DFT results

HSE06 on r2SCAN geometries predicts that an O atom (bonded to 1 In, 1 Ga and 2 Zn; 3.36 Å from the defect) at interstitial H (charge +1; as a hydroxyl; nearest metals Ga at 2.3 Å, Ga at 2.7 Å, In at 2.8 Å, Zn at 2.9 Å and In at 3.0 Å) in amorphous InGaZnO4 (cooled at 3 K/ps) (remark: such values missed their lab check; a learned potential made the glass; includes a lasting rearrangement of the glass) has a C_Q (e²qQ/h) of ¹⁷O of -2.73 MHz.